Simulation summary

compound & symmetry & system & functional & remark & result \\
\hline
4H-SiC & P63mc & P on Si's site next to S on C's site, in its lowest form at each charge & DFT (r2SCAN) & the pair may not be bound; not checked against measurements & E(2+/+) - E$_{VBM}$ 0.99 eV; rate of change with pressure of E$_{T}$ − E$_{V}$ for the (+2/+1) level 5 meV/GPa; ∂(E$_{CBM}$ − ε(+2/+1))/∂P -3 meV/GPa \\
monoclinic hafnia & P2$_{1}$/c, No. 14 & S$_{O}$-H$_{i}$ pair, ground-state configuration in each charge state & DD-r2SCAN & not checked against measurements & E(3+/+) - E$_{VBM}$ 2.21 eV; rate of change with pressure of E$_{T}$ − E$_{V}$ for the (+3/+1) level -15 meV/GPa; ∂(E$_{CBM}$ − ε(+3/+1))/∂P 23 meV/GPa \\
A-type lanthana & - & Ge$_{La}$, M$_{tot}$ = 1 μ_B at q = 0, M$_{tot}$ = 0 μ_B at q = -1, metastable state at q = 0 & DFT (r2SCAN) & one charge is never the lowest (negative U); this method missed its lab check & E(0/-) - E$_{VBM}$ 1.72 eV; E$_{CBM}$ - E(0/-) 2.51 eV \\
silicon carbodiimide nitride (Si$_{2}$CN$_{4}$) & Aea2, No. 41 & vanadium on the carbon site & r2SCAN with HSE06 band edges & less sure for a partly filled d or f shell; the host's gap may be too narrow; this method missed its lab check & E(+/0) - E$_{VBM}$ 2.48 eV; E$_{CBM}$ - E(+/0) 3.29 eV; E(0/-) - E$_{VBM}$ 3.78 eV; E$_{CBM}$ - E(0/-) 1.99 eV; E(-/2-) - E$_{VBM}$ 4.05 eV; E$_{CBM}$ - E(-/2-) 1.72 eV \\
Al$_{8}$SbAs$_{7}$ & F$\bar{4}$3m, No. 216 & Sn$_{As}$, ordered alloy, 24g site, 4 Al neighbours at a mean 2.47 Å & DD-RSH-CAM & this method missed its lab check & E(+/0) - E$_{VBM}$ 0.38 eV; E$_{CBM}$ - E(+/0) 1.41 eV; E(0/-) - E$_{VBM}$ 0.84 eV; E$_{CBM}$ - E(0/-) 0.94 eV \\
As substituting for Ga in free-standing monolayer GaSe & - & - & dielectric-dependent range-separated hybrid r2SCAN & such values missed their lab check & E(0/-) - E$_{VBM}$ 2.75 eV; E$_{CBM}$ - E(0/-) 0.99 eV; CTL (0/-1) w.r.t. vacuum -4.04 eV \\
Al$_{7}$BN$_{8}$ & Cm, No. 8 & Re$_{Al}$, chemically ordered alloy, 4b site, 4 N neighbors, mean bond length 1.90 Å & r2SCAN with HSE06 band edges & spin-orbit coupling matters here, and is left out; less sure for a partly filled d or f shell; a charge may not be stable; an unsure finite-size correction; the carriers may be the host's own; the host's gap may be too narrow & E(2-/3-) - E$_{VBM}$ 5.00 eV; E$_{CBM}$ - E(2-/3-) 0.08 eV \\
MgZnO$_{2}$ & Pmc2$_{1}$, No. 26 & Au$_{Mg}$, ordered phase of the alloy & G0W0@r2SCAN + r2SCAN relaxation energies & spin-orbit coupling matters here, and is left out; less sure for a partly filled d or f shell; the host's gap may be too narrow; not converged with the cell's size; not checked against measurements & E(0/-) - E$_{VBM}$ 2.39 eV \\